First-principles data

ScO2 (C2/m), (010) surface, 10.1 Å film / r2SCAN+D3(BJ) / electron affinity: 1.53 eV
trigonal Cl₆CrCsV(112̄0) (P312, No. 149), 12.4 Å thick film / r²SCAN / mean distance to the nearest neighbour: 2.469 Å / distance between the film's outermost nuclei: 11.91 Å / shortest distance between two atoms: 2.250 Å
rhombohedral BaCu₃S₃ (R3̄, No. 148) / optPBE-vdW / density of states within about 0.4 eV of the Fermi level: 0.656 states/eV per atom
monoclinic La₂NiO₆Zn (C2/m, No. 12), neutral vacancy on the La sublattice (V(La)), 40-atom simulation cell, with respect to the elemental phases / r2SCAN+rVV10 (remark: doubtful: it includes the strain energy of another functional's geometry) / defect formation energy: 13.94 eV
W4Rh5Zn (P4/mmm), (101) surface, 8.2 Å film / r2SCAN+SOC / density of states within about 0.2 eV of the Fermi level: 0.712 states/eV per atom
Ga6AlCN6 (C2221), far pair / r²SCAN (remark: doubtful) / interaction energy of the pair (negative for attraction): -0.044 eV
RhCu3Al6 (P3m1) / r²SCAN / density of states within about 0.4 eV of the Fermi level: 0.177 states/eV per atom
hexagonal MoTe₈TiW₂ (P6̄m2, No. 187) / rVV10 / density of states within about 0.4 eV of the Fermi level: 0.313 states/eV per atom
RaGa2Br6 (R3) / HSE06+D3(BJ) / computed band gap: 4.21 eV
tetragonal Pb₄SnTe₅ (I4/mmm, No. 139) / PBEsol / lowest optical phonon at the zone centre (negative if imaginary): 14.76 cm⁻¹
monoclinic CrHfMo₂N₄ (Pm, No. 6), neutral vacancy on the N sublattice (V(N)) (site 4 of 8), 32-atom supercell / r²SCAN / mean outward shift of the defect site's first shell of neighbours: 0.074 Å / largest shift of a host atom: 0.267 Å
CoPO4 (Pnma), Ni substituting for Co, 12.5% Ni / PBEsol (remark: not the ground state; doubtful: the cell isn't fully relaxed) / computed gap between filled and empty levels: 0.000 eV
orthorhombic MgP₂ (Cmce, No. 64), Pb-for-P substitution (Pb(P)) (3-fold site), 1 of 48 replaced / PBEsol / substitution energy: 2.10 eV
tetragonal PdRh₂Si₂ (P4/mbm, No. 127) / mBEEF / density of states within about 0.4 eV of the Fermi level: 0.362 states/eV per atom
hexagonal FrO₂Y(112̄0) (P6₃/mmc, No. 194), 3.5 Å thick film / r²SCAN / surface energy: 0.47 J/m2
Ni3Si4 (P-1), neutral Ni vacancy (10-fold site), 35-atom cell, Ni-rich / r²SCAN / defect formation energy: 1.73 eV